- α-quartz germanium dioxide, (H<sub>i</sub>–V<sub>O</sub>) defect complex, charge 0, spin 1/2, about C1 symmetry, nucleus: Ge with 3 O at 1.79 to 1.81 Å, with the most spin: DD-PBE0 on HSE06 geometries (remark: this charge is never the stable one; the isotropic part lacks core polarization) isotropic ⁷³Ge hyperfine coupling a -702 MHz, axial ⁷³Ge hyperfine coupling b (A∥ = a + 2b) -13.3 MHz